Calculated properties

Cs$_{3}$HgBr$_{5}$ in Pnma, (001) slab, terminated by Br over Cs, from the bulk band edges by HSE06 => ionisation energy 6.63 eV
Ag$_{3}$Ga$_{2}$AlSe$_{6}$ in I$\bar{4}$, (105) slab, terminated by GaSe over Se, AlSe, Ag, Se, Ag, GaSe, Se and AlSe, from the bulk band edges by HSE06 => ionisation energy 6.17 eV
La3MnAlS7 in P63, (11-20) surface, ending in La over LaS2, from the bulk band edges by HSE06 => ionisation energy 4.66 eV
beta-Cu$_{2}$P$_{2}$O$_{7}$, (001) slab, terminated by a half-occupied layer of Cu over 2 O, from the bulk band edges by r2SCAN => ionisation energy 7.03 eV